r2SCAN+rVV10 on rescaled r2SCAN geometries predicts that the H interstitial (H(i)) in cubic Al3Sc [Pm-3m] (1 bar H2 atmosphere, in the absence of compound formation) (remark: not checked against measurements) has a common logarithm of the equilibrium H-to-host atom ratio in solid solution at 100 °C of -11.9, a common logarithm of the equilibrium H-to-host atom ratio in solid solution at 400 °C of -7.8 and a common logarithm of the equilibrium H-to-host atom ratio in solid solution at 800 °C of -5.9.
RPBE on rescaled r2SCAN geometries predicts that the H interstitial (H(i)) in cubic Ni3Si [Pm-3m] (1 bar H2 atmosphere, in the absence of compound formation) (remark: not checked against measurements) has a common logarithm of the equilibrium H-to-host atom ratio in solid solution at 100 °C of -4.6, a common logarithm of the equilibrium H-to-host atom ratio in solid solution at 400 °C of -4.4 and a common logarithm of the equilibrium H-to-host atom ratio in solid solution at 800 °C of -4.3.